Calculated properties

At the HSE06 on r2SCAN+rVV10 geometries level, polar orthorhombic (Pca21) HfO2 with La on 6.25% of the cation sites and Ta on 6.25% of the cation sites ((001) film at -2% biaxial strain, one quasi-random Hf28La2Ta2O64 cell, uniform polarization reversal through the tetragonal structure) (remark: not checked against measurements) shows a switching barrier Eb of 59.9 meV per formula unit.
According to HSE06 on r2SCAN+rVV10 geometries, Hf0.5Zr0.5O2 in the polar orthorhombic Pca2_1 structure with La replacing 6.25% of the cations and O vacancies on 1.56% (compensating) and 3.12% (uncompensated) of the O sites (fully relaxed, one Hf15Zr15La2O61 SQS, uniform shift-across (SA) switching path through Pbcm, O passing through the cation planes) (remark: not checked against measurements) has a switching barrier Eb of 149.0 meV per formula unit.
According to HSE06 on r2SCAN+rVV10 geometries, GaN (wurtzite), In content 16.7% of cation sites (film orientation (0001), biaxial strain -3%, one Ga40In8N48 SQS, switching path: uniform, via layered hexagonal) (remark: not checked against measurements) has a switching barrier Eb of 644.0 meV per formula unit.
According to HSE06 on r2SCAN+rVV10 geometries, polar orthorhombic (Pca21) Hf0.5Zr0.5O2 with uncompensated vacancies on 1.56% of the O sites ((111) film at +2% biaxial strain, one quasi-random Hf16Zr16O63 cell, lowest unconstrained path found for polarization reversal in 32 formula units) (remark: not checked against measurements; the saddle is unconfirmed; may be too low; a path that begins at a vacancy wasn't tried) has a switching barrier Eb of 25.0 meV per formula unit.